crystal	theory	remark	result
perovskite GdScO3 (110)/palmierite-type Sr3V2O8 (0001) stack	r2SCAN+rVV10	-	work of separation 1.67 J/m²; shortest distance across 2.31 Å; interface dipole 1.99 eV
monoclinic Ta2O5 (111)/hexagonal MgTe (10-10) stack	r2SCAN+rVV10	-	work of separation 0.848 J/m²; shortest distance across 1.98 Å; interface dipole -0.758 eV
rhombohedral Y2C (0001)/hexagonal Ru (0001) stack	r2SCAN+rVV10	-	work of separation 3.66 J/m²; shortest distance across 2.81 Å; contact potential -1.09 eV
orthorhombic ZrTe5 (010)/cubic ZrRu (111) stack	r2SCAN+rVV10	-	work of separation 2.47 J/m²; shortest distance across 2.67 Å; contact potential 0.396 eV
cubic KBr (100)/tetragonal Ba2ZrO4 (001) stack	r2SCAN+rVV10	-	work of separation 0.281 J/m²; shortest distance across 2.81 Å; interface dipole 0.386 eV
rock-salt ThP (100)/c-BN (100) stack	r2SCAN+rVV10	this method failed a lab check: work of separation	work of separation 2.63 J/m²
orthorhombic HfTe5 (010)/fcc Cu (100) stack	r2SCAN+rVV10	-	work of separation 0.967 J/m²; shortest distance across 2.42 Å; contact potential -0.148 eV
Pnma LaGaO3(100) on Fd-3m Si(110), fit 2	r2SCAN+rVV10	-	work of separation 1.99 J/m²; shortest distance across 1.76 Å; interface dipole -2.16 eV
F-43m AlP(110) on I-42d CuGaSe2(110)	r2SCAN+rVV10	-	work of separation 1.69 J/m²; shortest distance across 2.23 Å; interface dipole 0.0484 eV
P-3m1 La2O3(0001) on F-43m GaP(111)B	r2SCAN+rVV10	-	work of separation 0.949 J/m²; shortest distance across 1.83 Å; interface dipole -0.975 eV
hexagonal Ba4Ta2O9 (10-10)/orthorhombic ScAlN2 (010) [wurtzite (10-10)] stack	r2SCAN+rVV10	-	work of separation 0.853 J/m²; shortest distance across 2.05 Å; interface dipole -0.930 eV
cubic ZnAl2O4 (110)/cubic BaSnO3 (110) stack, lattice match 2	r2SCAN+rVV10	-	work of separation 2.99 J/m²; shortest distance across 1.84 Å; interface dipole 1.13 eV
4H SiC (0001)A/rhombohedral LiRhO2 (0001) stack	r2SCAN+rVV10	-	work of separation 3.09 J/m²; shortest distance across 1.79 Å; interface dipole 3.12 eV
orthorhombic V2MoO8 (010)/kesterite Cu2ZnSnS4 (001) stack, lattice match 2	r2SCAN+rVV10	-	work of separation 0.628 J/m²; shortest distance across 1.91 Å
rhombohedral RbTmO2 (10-14)/hexagonal MoSe2 (0001) stack, lattice match 2	r2SCAN+rVV10	-	work of separation 0.364 J/m²; shortest distance across 3.34 Å; interface dipole -0.759 eV
bcc Li (111)/fluorite-type NiSi2 (111) stack, lattice match 3	r2SCAN+rVV10	-	work of separation 2.18 J/m²; shortest distance across 2.44 Å; contact potential -1.78 eV
Im-3m V(100) on I4/mmm WSi2(001)	r2SCAN+rVV10	-	work of separation 5.31 J/m²; shortest distance across 2.35 Å; contact potential -0.851 eV
film of CuZn (110) on Ta-ended tungsten carbide-structured TaN (10−12)	r2SCAN+rVV10	-	work of separation 3.40 J/m²; work of adhesion (at most twice the metal's surface energy) 3.23 J/m²; contact angle 0 degrees; spacing 1.78 Å
hexagonal CrSb (10-10)/hexagonal WS2 (0001) stack	r2SCAN+rVV10	this method failed a lab check: work of separation	work of separation 0.319 J/m²
cubic CaS (100)/tetragonal K2HgO2 (001) stack, lattice match 2	r2SCAN+rVV10	-	work of separation 0.306 J/m²; shortest distance across 2.26 Å; interface dipole 1.46 eV
orthorhombic PtGe2 (101)/bcc W (100) stack	r2SCAN+rVV10	-	work of separation 4.19 J/m²; shortest distance across 2.58 Å; contact potential 0.0836 eV
tetragonal Sn (101)/monoclinic Y2SiO5 (20-1) stack	r2SCAN+rVV10	this method failed a lab check: work of separation	work of separation 0.630 J/m²
cubic antiperovskite Ca3PN (100)/trigonal BaMg2Sb2 (10-11) stack	r2SCAN+rVV10	-	work of separation 1.08 J/m²; shortest distance across 2.01 Å; interface dipole -0.675 eV
Pnma SrCO3(101) on Fm-3m ZrO2(110)	r2SCAN+rVV10	-	work of separation 1.11 J/m²; shortest distance across 2.23 Å; interface dipole -0.938 eV